First-principles data

Calculations on the (100) facet of CaCoSi (space group P4/nmm, tetragonal) (9.7-Å-thick slab) with DFT-r2SCAN yield an average nearest-neighbor distance ⟨dNN⟩ of 2.423 Å, a film thickness (nucleus to nucleus) of 8.354 Å and a shortest interatomic distance of 2.180 Å.
Calculations on the (100) facet of Ti3Pd7 (space group C2/m, monoclinic) (6.9-Å-thick slab) with DFT-r2SCAN yield an average nearest-neighbor distance ⟨dNN⟩ of 2.576 Å, a film thickness (nucleus to nucleus) of 5.239 Å and a shortest interatomic distance of 2.501 Å.
Calculations on the (001) facet of Pb2O3 (space group P21/c, monoclinic) (10.8-Å-thick slab) with DFT-r2SCAN yield an average nearest-neighbor distance ⟨dNN⟩ of 2.141 Å, a film thickness (nucleus to nucleus) of 9.689 Å and a shortest interatomic distance of 2.046 Å.
Calculations on the (11-20) facet of In4GaAs3Sb2 (space group R3m, rhombohedral) (6.6-Å-thick slab) with DFT-r2SCAN yield an average nearest-neighbor distance ⟨dNN⟩ of 2.630 Å, a film thickness (nucleus to nucleus) of 5.242 Å and a shortest interatomic distance of 2.472 Å.
With DFT-r2SCAN, we obtain for the (110) facet of TaAu (space group P4/mmm, tetragonal) (12.2-Å-thick slab) an average nearest-neighbor distance ⟨dNN⟩ of 2.833 Å, a film thickness (nucleus to nucleus) of 10.12 Å and a shortest interatomic distance of 2.773 Å.
With DFT-r2SCAN, we obtain for the (100) surface of Co2NiB (space group I-4) (8.4 Å film) an average nearest-neighbor distance ⟨dNN⟩ of 2.046 Å, a film thickness (nucleus to nucleus) of 7.685 Å and a shortest interatomic distance of 1.963 Å.
Calculations on the (101) facet of Nb5Mn (space group P4/mmm, tetragonal) (9.1-Å-thick slab) with DFT-r2SCAN yield an average nearest-neighbor distance ⟨dNN⟩ of 2.653 Å, a film thickness (nucleus to nucleus) of 7.847 Å and a shortest interatomic distance of 2.357 Å.
With DFT-r2SCAN, we obtain for the (110) facet of TiTa4Nb5 (space group P4/mmm, tetragonal) (9.3-Å-thick slab) an average nearest-neighbor distance ⟨dNN⟩ of 2.740 Å, a film thickness (nucleus to nucleus) of 6.851 Å and a shortest interatomic distance of 2.707 Å.
With DFT-r2SCAN, we obtain for the (11-20) surface of InSnSb (space group P3m1) (10.7 Å film) an average nearest-neighbor distance ⟨dNN⟩ of 2.952 Å, a film thickness (nucleus to nucleus) of 8.959 Å and a shortest interatomic distance of 2.892 Å.
With DFT-r2SCAN, we obtain for the (100) facet of HfCo2Ga5 (space group I4/mmm, tetragonal) (7.8-Å-thick slab) an average nearest-neighbor distance ⟨dNN⟩ of 2.488 Å, a film thickness (nucleus to nucleus) of 6.202 Å and a shortest interatomic distance of 2.363 Å.
Calculations on the (110) surface of TiNb2Sn (space group F-43m) (4.6 Å film) with DFT-r2SCAN yield an average nearest-neighbor distance ⟨dNN⟩ of 2.665 Å, a film thickness (nucleus to nucleus) of 3.145 Å and a shortest interatomic distance of 2.578 Å.
With DFT-r2SCAN, we obtain for the (100) facet of Ca4FeO5 (space group I4/m, tetragonal) (14.7-Å-thick slab) an average nearest-neighbor distance ⟨dNN⟩ of 2.208 Å, a film thickness (nucleus to nucleus) of 14.25 Å and a shortest interatomic distance of 2.052 Å.
With DFT-PBEsol, we obtain for the (001) facet of Mg5Ga2 (space group C2/c, monoclinic) (11.3-Å-thick slab) an average nearest-neighbor distance ⟨dNN⟩ of 2.788 Å, a film thickness (nucleus to nucleus) of 9.744 Å and a shortest interatomic distance of 2.721 Å.
Calculations on a 2D form of Bi2Sb2STe5 (space group P2/m, monoclinic) (1L) with HSE06+D3 yield an average nearest-neighbor distance ⟨dNN⟩ of 2.993 Å, a distance between the outermost atomic planes of 7.431 Å, an a of 4.242 Å and a unit-cell edge length b of 7.345 Å.
Calculations on the (010) facet of Sc2Ni2Si (space group C2/c, monoclinic) (5.0-Å-thick slab) with DFT-r2SCAN yield an average nearest-neighbor distance ⟨dNN⟩ of 2.374 Å, a film thickness (nucleus to nucleus) of 3.776 Å and a shortest interatomic distance of 2.242 Å.
Calculations on the (10-10) facet of Cu5In (space group P-62m, hexagonal) (11.9-Å-thick slab) with DFT-r2SCAN yield an average nearest-neighbor distance ⟨dNN⟩ of 2.515 Å, a film thickness (nucleus to nucleus) of 10.40 Å and a shortest interatomic distance of 2.402 Å.
With DFT-r2SCAN, we obtain for the (110) facet of Zr4TiZn (space group P4/mmm, tetragonal) (4.4-Å-thick slab) an average nearest-neighbor distance ⟨dNN⟩ of 2.785 Å, a film thickness (nucleus to nucleus) of 2.093 Å and a shortest interatomic distance of 2.784 Å.
Calculations on the (110) facet of Ni3AsS (space group Pmc21, orthorhombic) (9.5-Å-thick slab) with DFT-r2SCAN yield an average nearest-neighbor distance ⟨dNN⟩ of 2.183 Å, a film thickness (nucleus to nucleus) of 7.804 Å and a shortest interatomic distance of 2.100 Å.
Calculations on the (110) facet of Ru4FeAl5 (space group P4/mmm, tetragonal) (8.4-Å-thick slab) with DFT-PBEsol yield an average nearest-neighbor distance ⟨dNN⟩ of 2.511 Å, a film thickness (nucleus to nucleus) of 6.527 Å and a shortest interatomic distance of 2.432 Å.
With DFT-r2SCAN, we obtain for the (100) surface of SrMgAu5 (space group I-4m2) (3.6 Å film) an average nearest-neighbor distance ⟨dNN⟩ of 2.825 Å, a film thickness (nucleus to nucleus) of 2.765 Å and a shortest interatomic distance of 2.688 Å.
Calculations on the (110) facet of BaIn3Bi2 (space group C2/m, monoclinic) (5.3-Å-thick slab) with DFT-PBEsol yield an average nearest-neighbor distance ⟨dNN⟩ of 3.056 Å, a film thickness (nucleus to nucleus) of 5.177 Å and a shortest interatomic distance of 2.880 Å.
With DFT-r2SCAN, we obtain for the (110) facet of ScV2 (space group I4/mmm, tetragonal) (4.5-Å-thick slab) an average nearest-neighbor distance ⟨dNN⟩ of 2.526 Å, a film thickness (nucleus to nucleus) of 3.867 Å and a shortest interatomic distance of 2.394 Å.
With HSE06+D3, we obtain for a 2D form of Sn2ZnO3 (space group Pmmn, orthorhombic) (1L) an average nearest-neighbor distance ⟨dNN⟩ of 2.046 Å, a distance between the outermost atomic planes of 2.816 Å, an a of 3.709 Å and a unit-cell edge length b of 11.42 Å.
With DFT-r2SCAN, we obtain for the (11-20) facet of NiAl6 (space group R-3, rhombohedral) (11.0-Å-thick slab) an average nearest-neighbor distance ⟨dNN⟩ of 2.593 Å, a film thickness (nucleus to nucleus) of 10.11 Å and a shortest interatomic distance of 2.522 Å.
With DFT-r2SCAN, we obtain for the (110) facet of CoPt2Pd2 (space group I4/mmm, tetragonal) (5.7-Å-thick slab) an average nearest-neighbor distance ⟨dNN⟩ of 2.640 Å, a film thickness (nucleus to nucleus) of 3.887 Å and a shortest interatomic distance of 2.566 Å.
Calculations on the (001) facet of TaRh2 (space group I41/amd, tetragonal) (6.0-Å-thick slab) with DFT-r2SCAN yield an average nearest-neighbor distance ⟨dNN⟩ of 2.676 Å, a film thickness (nucleus to nucleus) of 3.946 Å and a shortest interatomic distance of 2.649 Å.
With DFT-PBEsol, we obtain for a (010) film of SiS2 (about 12 Å thick, with Te for the outermost S) an average nearest-neighbor distance ⟨dNN⟩ of 2.146 Å, a distance between the outermost atomic planes of 11.76 Å and a separation between a replacement atom and the closest atom in the rest of the thin film of 2.296 Å.
Calculations on the (11-20) facet of PdAuSnSb (space group P3m1, trigonal) (6.3-Å-thick slab) with DFT-r2SCAN yield an average nearest-neighbor distance ⟨dNN⟩ of 2.688 Å, a film thickness (nucleus to nucleus) of 4.387 Å and a shortest interatomic distance of 2.619 Å.
With DFT-r2SCAN, we obtain for the (100) facet of RhGa3 (space group P42/mnm, tetragonal) (16.2-Å-thick slab) an average nearest-neighbor distance ⟨dNN⟩ of 2.436 Å, a film thickness (nucleus to nucleus) of 14.95 Å and a shortest interatomic distance of 2.362 Å.
With DFT-r2SCAN, we obtain for the (11-20) surface of LaPd2Ga (space group R-3m) (8.8 Å film) an average nearest-neighbor distance ⟨dNN⟩ of 2.677 Å, a film thickness (nucleus to nucleus) of 6.488 Å and a shortest interatomic distance of 2.546 Å.
With DFT-r2SCAN, we obtain for the (001) surface of Sc2TiNbGe2 (space group P-4m2) (7.3 Å film) an average nearest-neighbor distance ⟨dNN⟩ of 2.783 Å, a film thickness (nucleus to nucleus) of 4.883 Å and a shortest interatomic distance of 2.765 Å.
With DFT-r2SCAN, we obtain for the (11-20) surface of Pt2Cu3Al2 (space group R3m) (5.5 Å film) an average nearest-neighbor distance ⟨dNN⟩ of 2.487 Å, a film thickness (nucleus to nucleus) of 4.289 Å and a shortest interatomic distance of 2.421 Å.